Calculated properties

Mo2TiSSe5 [#156] | rev-vdW-DF2 (remark: doubtful) | DOS near E_F (about ±0.2 eV) 0.482 states/eV per atom
Pd4AuAgSn4 [Pm] | LDA | DOS near E_F (about ±0.2 eV) 0.347 states/eV per atom
SnIn2 [#225], with the lattice vectors of In2Ge | PBEsol (remark: doubtful) | DOS near E_F (about ±0.2 eV) 0.202 states/eV per atom
SbGaSeTe2 [R3m] | r2SCAN+D3(BJ) | DOS near E_F (about ±0.2 eV) 0.100 states/eV per atom
CrRh [Pm-3m] | r2SCAN | DOS near E_F (about ±0.2 eV) 1.023 states/eV per atom | mean Fermi speed 3.830 10⁵ m/s | spin polarisation in the vicinity of the Fermi level 73.95 % | arithmetic mean of the Voigt and Reuss shear moduli 52.91 GPa | E_VRH 145.6 GPa | largest atomic spin magnetic moment 2.980 μB
Ta3Nb [Cmcm], +2.25% shear strain between [001] and [100] | r2SCAN | DOS near E_F (about ±0.2 eV) 1.254 states/eV per atom | elastic strain energy 1.925 meV per atom | shear stress component 1.553 GPa
MoCrV2 [#123] | PBEsol | DOS near E_F (about ±0.2 eV) 0.820 states/eV per atom | mean Fermi speed 5.233 10⁵ m/s
B8 beryllium telluride | rSCAN | DOS near E_F (about ±0.2 eV) 0.143 states/eV per atom
Zr2TiC2 [#71], under biaxial strain of +3% in the (001) plane, other dimensions fixed | r2SCAN | DOS near E_F (about ±0.2 eV) 0.515 states/eV per atom | elastic strain energy 34.16 meV per atom | half-trace of the in-plane stress tensor (compression negative) 11.80 GPa
Ta2TiGe2 [#127] | WC | DOS near E_F (about ±0.2 eV) 0.346 states/eV per atom
Au5CaSi2 [#71], +0.5% [010] uniaxial strain | r2SCAN+SOC | DOS near E_F (about ±0.2 eV) 0.301 states/eV per atom
RuGe [Pnma] | MN15-L | DOS near E_F (about ±0.2 eV) 0.695 states/eV per atom
Hf3Ti3CoSeS [P-6], +1.6% biaxial strain in the (0001) plane | WC | DOS near E_F (about ±0.2 eV) 0.621 states/eV per atom
Al5Ti4Cu [#123], under +0.75% shear between [001] and [110] | r2SCAN | DOS near E_F (about ±0.2 eV) 0.653 states/eV per atom | elastic strain energy 0.336 meV per atom | shear stress component 0.928 GPa
NiFeAs [#189], 120° magnetically ordered state | optB86b-vdW | DOS near E_F (about ±0.2 eV) 0.776 states/eV per atom | largest atomic spin magnetic moment 1.966 μB | energy referenced to the calculation started from parallel spins 11.64 meV per Fe atom
A15 trivanadium silicide | PBEsol | DOS near E_F (about ±0.2 eV) 1.520 states/eV per atom
Ag3Sn2Sb [P4/mmm] | PBEsol | DOS near E_F (about ±0.2 eV) 0.374 states/eV per atom
TaPt2Al5 [I4/mmm] | SCAN+rVV10 | DOS near E_F (about ±0.2 eV) 0.283 states/eV per atom
VOH3 [#39] | LDA | DOS near E_F (about ±0.2 eV) 0.242 states/eV per atom | spin polarisation in the vicinity of the Fermi level 95.30 % | largest atomic spin magnetic moment 1.770 μB
CuNiSr2As2 [#187] | rMS-RPBEl | DOS near E_F (about ±0.2 eV) 0.422 states/eV per atom
Ga3Nb4 [#191] | LDA (VWN) | DOS near E_F (about ±0.2 eV) 0.849 states/eV per atom
Ru7Ni [#187], (10-10)-plane biaxial strain: -0.5% | r2SCAN | DOS near E_F (about ±0.2 eV) 1.081 states/eV per atom | elastic strain energy 1.454 meV per atom | half-trace of the in-plane stress tensor (compression negative) -3.191 GPa
Ni3Cu3Ga2 [Pmmm], +1.5% biaxial strain in the (010) plane | HSE06 | DOS near E_F (about ±0.2 eV) 0.196 states/eV per atom
TiNbSb [P4/nmm] | HSE06 | DOS near E_F (about ±0.2 eV) 0.355 states/eV per atom
Sn6CSe2 [#12] | PBEsol | DOS near E_F (about ±0.2 eV) 0.368 states/eV per atom
cubic ZrCuF6 [Fm-3m] | PBEsol (remark: doubtful: the average over energy may be far from the value at the Fermi level itself, and can even change the other way) | DOS near E_F (about ±0.2 eV) 0.497 states/eV per atom
Ni2Co2Fe [#160], (0001)-plane biaxial strain: -0.75% | PBEsol | DOS near E_F (about ±0.2 eV) 1.157 states/eV per atom | spin polarisation in the vicinity of the Fermi level -57.26 % | largest atomic spin magnetic moment 2.176 μB | elastic strain energy 1.380 meV per atom | half-trace of the in-plane stress tensor (compression negative) -3.380 GPa
Ti2HfLuN4 [#10] | PBEsol | DOS near E_F (about ±0.2 eV) 0.368 states/eV per atom
Cu2Te [Cmcm], -1% biaxial strain in the (010) plane | r2SCAN+D3(BJ) | DOS near E_F (about ±0.2 eV) 0.416 states/eV per atom | elastic strain energy 0.421 meV per atom | half-trace of the in-plane stress tensor (compression negative) -0.356 GPa
In2Zr2Se3S3 [Pm] | r2SCAN | DOS near E_F (about ±0.2 eV) 0.506 states/eV per atom | arithmetic mean of the Voigt and Reuss shear moduli 18.45 GPa | E_VRH 44.74 GPa | Poisson's ratio (Voigt–Reuss–Hill average) 0.213 | isotropic aggregate V_P 3.174 km/s | transverse elastic wave velocity in the polycrystal 1.917 km/s
Fe2Pt7 [P-31m], +1.5% uniaxial strain along [0001], other dimensions held | WC | DOS near E_F (about ±0.2 eV) 0.903 states/eV per atom | spin polarisation in the vicinity of the Fermi level -23.50 % | largest atomic spin magnetic moment 3.206 μB
Al4VCr3 [#123] | WC | DOS near E_F (about ±0.2 eV) 0.803 states/eV per atom | spin polarisation in the vicinity of the Fermi level -8.20 % | largest atomic spin magnetic moment 2.506 μB